Computed values

Crystal & Case & Method & Remark & Enthalpy relative to the separated reactants at 298 K [kJ/mol] \\
\hline
product complex of the gas-phase protolysis Pt(MeCp)(CH3)3 + CH3C(O)OH → Pt(CH3C(O)O)(CH3)3 + MeCpH & singlet; MeCpH: 1-methylcyclopentadiene & PBE0-D3(BJ)//ωB97X-D3(BJ) & not checked against measurements & -22.7 \\